{"formula": "trigonal Li2NiO2", "sg": "P-3m1, #164", "case": "(0001) surface plane, 14.8 Å slab", "xc": "HSE06", "remark": "doubtful: two programs disagree under PBEsol", "theoretical bandgap [eV]": 3.15}